r2SCAN+rVV10 gives La2Al2I (0001) [P63/mmc] (top layer I, then La and, on the other side, top layer La, then Al) an avg. surface energy γs of 0.70 J/m2 and a mean direction-averaged surface stress (tensile positive) of 0.1 N/m.

r2SCAN predicts that BiPtTeO6 (10-10) [P-31c] (top layer Te (out of PtTe), then a half-occupied layer of O, a half-occupied layer of O, Pt (out of PtTe) and Bi2O4) has an outward displacement of the outermost Te atoms relative to the slab centre of -0.10 Å.